Computed values

With DFT-PBEsol, we obtain for Al3Ni2 (P-3m1, trigonal) (D5₁₃ lattice, sheared in [-12-10] on (10-11) with the cell free to relax all other stresses) (remark: the same calculation in r2SCAN missed its lab check; the indices depend on the axes' setting, which may be turned 180° about c from the usual one) an ideal shear strength τ_max (first peak of true stress vs. strain) of 15.9 GPa. Calculations on CdTe (F-43m, cubic) (pure shear stress on the (111) plane in the [-1-12] direction) with DFT-PBEsol (remark: the same calculation in r2SCAN missed its lab check; in r2SCAN an instability sets in before the peak) yield an ideal shear strength τ_max (first peak of true stress vs. strain) of 4.25 GPa. With DFT-PBEsol, we obtain for Zr (P63/mmc) (in shear on (0001) along [1-100], other stresses relaxed) (remark: the same calculation in r2SCAN missed its lab check) an ideal shear strength τ_max (first peak of true stress vs. strain) of 2.55 GPa. With HSE06 on r2SCAN geometries, we obtain for SrF2 (Fm-3m, cubic) (fluorite structure, (001)[100] shear, other stress components relaxed) (remark: the same calculation in r2SCAN missed its lab check; in r2SCAN an instability sets in before the peak) an ideal shear strength (estimated at the r2SCAN peak strain) of 9.84 GPa. Calculations on W5Si3 (I4/mcm, tetragonal) (W5Si3-type phase, under pure shear stress on (110) along [1-11]) with DFT-r2SCAN (remark: this method missed its lab check) yield an ideal shear strength τ_max (first peak of true stress vs. strain) of 19.0 GPa and a ratio of ideal shear strength to shear modulus of 0.132.